BaReO4F (C2/m) by r2SCAN => volume 20.6 Å³ per atom
CsLiTlCl3 (#11) by r2SCAN+rVV10 => electron mass (at 3° from a) 0.57 m_e, electron mass (along b) 1.1 m_e, electron mass (at 3° from the normal to the ab plane) 3.6 m_e
SrMg2(AsO4)2 (#2) by r2SCAN => bulk modulus 67 GPa
Zr2IrGa8 (#123) by r2SCAN => volume 17.1 Å³ per atom
GaIrSe3 (#11) by r2SCAN+rVV10 => hole density of states mass 1.7 m_e, effective density of valence states at 300 K 5.4e+19 per cm³, distance to the next valence band 0.29 eV
La3BiN (#221) by r2SCAN+rVV10 => states at Fermi level with spin-orbit coupling 0.79 per eV per atom
AuInS2 (Pccm) by r2SCAN+rVV10 => elastic constant (C11) 28.8 GPa, elastic constant (C12) 32.1 GPa, elastic constant (C13) 9.0 GPa, elastic constant (C22) 92.1 GPa, elastic constant (C23) 15.9 GPa, elastic constant (C33) 84.5 GPa
C11H8Fe2O7S2 (P-1) by r2SCAN+rVV10 => mean Bader charge (Fe) 0.80 e, mean Bader charge (H) 0.06 e, mean Bader charge (C) 0.62 e, mean Bader charge (O) -1.18 e, mean Bader charge (S) -0.30 e